LAK on r²SCAN geometries run on a-In–Ga–Zn–O with cation ratio In:Ga:Zn = 3:1:2, Ga atom (neighbours O at 1.85, 1.91, 1.96, 1.98 and 2.00 Å; nearest metal Zn at 2.95 Å; 2.64 Å from the defect) at interstitial H (charge +1; as a hydroxyl; nearest metals Zn at 2.4 Å, In at 2.5 Å, Ga at 2.6 Å, Ga at 2.9 Å and In at 2.9 Å) (remark: such values missed their lab check; a learned potential made the glass; includes a lasting rearrangement of the glass; the sign means little, as η is near 1) finished: ⁷¹Ga quadrupole coupling constant (C_Q) = 8.3 MHz, asymmetry parameter of the nuclear quadrupole interaction = 0.99
rev-vdW-DF2 run on adsorbed SiH₃F on Mo(111) (remark: some starts fell apart, so it may be short-lived) finished: ZPE change on adsorption = -0.07 eV, adsorbate net charge from Bader charge analysis = -0.73 e, adsorption-induced work function shift Δφ for a surface area of 1.2 nm² per adsorbate = 0.48 eV, upper end of the adsorbate's harmonic vibrational spectrum = 1500 1/cm